[GGA-PBEsol] Pt4GeSi3 (Pm): a-axis length = 5.630 angstrom, unit-cell parameter b = 3.629 angstrom, c-axis length = 5.958 angstrom, density = 12.78 g/cm³, mean NN distance = 2.430 angstrom, angle β between the conventional lattice vectors a and c = 90.19 degrees
[PBE0] zincblende AlP, biaxially strained by -0.8% in the (110) plane: calculated lowest direct band-gap energy E_dir = 4.803 eV [measured: unstrained AlP (F-43m): smallest direct gap = 3.56 eV (300 K)]
[PET-OMat-S (machine-learned potential)] SnGe3SSe3 (Pmm2): cell volume per atom = 24.2 Å3/atom
[SevenNet-l3i5 (machine-learned potential)] MgSc2O4 (I4/mmm) (remark: without LO-TO splitting): highest-frequency Γ mode without LO–TO splitting = 871 cm^-1
[MACE-MPA-0 (machine-learned potential)] SnGe3HfSiN8 (Pm), uniaxial strain ε = +1.5% along [100]: energy relative to the unstrained structure = 0.771 meV/atom, uniaxial stress (tension positive) = 1.277 GPa
[GGA-PBE] Zn2MgO3 (Cm), biaxially strained by -1% in the (010) plane: a-axis length = 11.82 angstrom, unit-cell parameter b = 3.332 angstrom, c-axis length = 7.667 angstrom, density = 4.606 g/cm³, mean NN distance = 1.988 angstrom, shortest O nearest-neighbour distance = 1.976 angstrom
[RPBE] ordered K0.5Na0.5I (R-3m), biaxially strained by -3% in the (0001) plane: cell volume per atom = 42.4 Å3/atom
[GGA-PBE] NiCo2Fe3 (Cmmm), biaxially strained by -2% in the (001) plane: a-axis length = 3.822 angstrom, unit-cell parameter b = 11.48 angstrom, c-axis length = 3.119 angstrom, density = 8.351 g/cm³, mean NN distance = 2.456 angstrom, shortest Fe nearest-neighbour distance = 2.446 angstrom
[PBE+D3] MgGeN2 (P3m1) (remark: doubtful: it includes the strain energy of another functional's geometry): formation energy = -0.57 eV atom⁻¹
[r2SCAN meta-GGA] ordered Ca0.5Sr0.5SnSe3 (Imm2): cell volume per atom = 28.0 Å3/atom
[r2SCAN meta-GGA] B20 CoGe (remark: without LO-TO splitting): highest-frequency Γ mode without LO–TO splitting = 299 cm^-1
[GGA-PBEsol] SnCuBaO4 (I4mm), under 8 GPa pressure: cell volume per atom = 12.8 Å3/atom
[GGA-PBEsol] MnPdCo2 (P2_1/m): total magnetic moment per atom = 0.57 μ_B/atom
[GGA-PBE] Zr3GeO8 (Immm) (remark: without LO-TO splitting): highest-frequency Γ mode without LO–TO splitting = 764 cm^-1
[rSCAN] Co2MgO3 (Imm2) (remark: not the ground state): calculated energy gap = 0.49 eV
[DFT-LDA] Sn2Ag3Co3 (R3m) (remark: doubtful): formation energy = 0.29 eV atom⁻¹